Formula & Space group & Theory & V/N [Å3/atom] \\
\hline
Zr3S2Se4 & P3m1 & r2SCAN+rVV10 & 24.7 \\